Simulation summary

1. HfTaPd6 (P63/mmc, No. 194), neutral Pd on the Ta site (PdTa), supercell of 48 atoms: HSE06 average DOS within approximately ±0.4 eV of the Fermi level 0.196 states/eV per atom
2. MgY3Zn4 (R-3m, No. 166), In at the Mg position (InMg), site fraction 1/4: vdW-DF3-opt2 average DOS within approximately ±0.4 eV of the Fermi level 0.624 states/eV per atom
3. Ca2Pt4AgGa3 (P-4m2, No. 115), neutral Pt vacancy defect (VPt) (site 3 of 3), supercell of 40 atoms: PBEsol average DOS within approximately ±0.4 eV of the Fermi level 0.361 states/eV per atom
4. Zr5ZnSn3 (P63/mcm, No. 193), Au at the Zn position (AuZn), site fraction 1/4: PBEsol average DOS within approximately ±0.4 eV of the Fermi level 0.724 states/eV per atom
5. TiAlN2 (I-42d, No. 122), Zn at the Al position (ZnAl), site fraction 1/8: optB88-vdW average DOS within approximately ±0.4 eV of the Fermi level 0.519 states/eV per atom
6. Nb3S (C2, No. 5): GFN1-xTB (tight binding) average DOS within approximately ±0.4 eV of the Fermi level 2.361 states/eV per atom
7. TiTa2 (I4/mmm, No. 139): PBEsol average DOS within approximately ±0.4 eV of the Fermi level 1.588 states/eV per atom
8. MoN (P63/mmc), K substituting for Mo (site 1 of 2), 1 in 16: BEEF-vdW average DOS within approximately ±0.4 eV of the Fermi level 0.399 states/eV per atom
9. Co3Pd2 (P3m1, No. 156): optB86b-vdW average DOS within approximately ±0.4 eV of the Fermi level 1.027 states/eV per atom, electron spin polarization in an energy window around E_F -60.67 %, maximum atom-resolved spin moment 1.888 μ_B
10. ZrTiNbN3 (I4mm): r²SCAN average DOS within approximately ±0.4 eV of the Fermi level 0.367 states/eV per atom
11. NbMo2Se2Te4 (P3m1, No. 156), neutral Te vacancy defect (VTe) (site 3 of 4), supercell of 36 atoms: mBEEF (remark: doubtful: the cells may differ in a second way, such as a distortion that only some of them made, so their differences needn't come from the stated change) average DOS within approximately ±0.4 eV of the Fermi level 0.422 states/eV per atom
12. TiMo3S2Te6 (Pm, No. 6), Fe at the Mo position (FeMo) (next to 2 S and 4 Te), site fraction 1/6: SOGGA11 average DOS within approximately ±0.4 eV of the Fermi level 0.533 states/eV per atom, electron spin polarization in an energy window around E_F 8.66 %, total spin moment m_s of the cell 1.644 μ_B, maximum atom-resolved spin moment 1.707 μ_B
13. ZrTi2SnSe8 (C2/m), neutral Se vacancy (next to 1 Sn, 1 Ti and 1 Zr), 36-atom cell: r2SCAN-L average DOS within approximately ±0.4 eV of the Fermi level 0.187 states/eV per atom
14. ZnSn2 (I4/mcm): r²SCAN average DOS within approximately ±0.4 eV of the Fermi level 0.394 states/eV per atom
15. Ba2AgZn3Sn4 (P-4m2, No. 115), neutral Ba self-interstitial (Ba_i), supercell of 30 atoms: PBEsol average DOS within approximately ±0.4 eV of the Fermi level 0.346 states/eV per atom
16. MgPd3Au3 (P63/m, No. 176), Cu at the Pd position (CuPd), site fraction 1/12: HSE06 average DOS within approximately ±0.4 eV of the Fermi level 0.246 states/eV per atom
17. Hf3Pd5 (P4/mmm, No. 123): MS0 average DOS within approximately ±0.4 eV of the Fermi level 0.498 states/eV per atom
18. Mo12PtSi3 (Pmmm, No. 47), neutral Mo vacancy defect (VMo) (site 5 of 5), supercell of 32 atoms: HSE06 average DOS within approximately ±0.4 eV of the Fermi level 0.459 states/eV per atom
19. La3Cu (Pnma, No. 62), K at the La position (KLa) (15-fold site), site fraction 1/24: BEEF-vdW average DOS within approximately ±0.4 eV of the Fermi level 1.413 states/eV per atom
20. Ta2W2MoRu5 (P2/m, No. 10), Ni at the Ru position (NiRu) (next to 2 Mo, 5 Ru, 2 Ta and 4 W), site fraction 1/15: HISS average DOS within approximately ±0.4 eV of the Fermi level 0.278 states/eV per atom
21. MgLa2Al (P4/mmm), neutral La-on-Al antisite, 32-atom cell: OFR2 average DOS within approximately ±0.4 eV of the Fermi level 0.904 states/eV per atom
22. MgCrIn5 (P4/mmm), Mn substituting for Cr, 1 in 4: r²SCAN average DOS within approximately ±0.4 eV of the Fermi level 0.397 states/eV per atom, electron spin polarization in an energy window around E_F 2.13 %, total spin moment m_s of the cell 0.120 μ_B, maximum atom-resolved spin moment 3.778 μ_B
23. La2Ni2GeSi (P4mm), Cu substituting for Si, 1 in 4: r2SCAN+rVV10 average DOS within approximately ±0.4 eV of the Fermi level 0.715 states/eV per atom
24. TaNbPt6 (Pmm2, No. 25): N12 average DOS within approximately ±0.4 eV of the Fermi level 0.571 states/eV per atom